Computed values

Compound & System & Functional & Remark & C_Q (e²qQ/h) of ¹⁷O [MHz] \\
\hline
a-InGaZnO$_{4}$ (low density, 4.75 g/cc) & O atom (bonded to 3 In and 1 Zn; 3.85 Å from the defect) at an O vacancy holding two H (charge 0; as two H on metals; the missing O was bonded to 2 In and 1 Ga; nearest metals Ga at 1.7 Å, In at 2.0 Å, In at 2.4 Å, Ga at 3.3 Å and Zn at 3.8 Å) & LAK on r²SCAN geometries & such values missed their lab check; a learned potential made the glass & 1.41 \\